First-principles data

rev-vdW-DF2 predicts that the reaction Al(C2H5)(EtCp)* → Al(EtCp)* + C2H5* on Al/Co-terminated CoAl(110) (remark: this method puts whole depositions too far uphill; the program warned about an electronic state) has an energy of reaction with all species adsorbed separately of 0.28 eV.
ωB97M-V//PBE0-D3(BJ) predicts that the gas-phase reaction BMe2(NHiPr) → BMe2 + NHiPr (remark: not checked against measurements) has a bond strength as the dissociation enthalpy at T = 298 K of 552.7 kJ/mol, a ΔG_rxn at 298 K and 1 bar of 492 kJ/mol, a ΔG_rxn at 500 K and 1 bar of 449 kJ/mol and a ΔG_rxn at 700 K and 1 bar of 406 kJ/mol.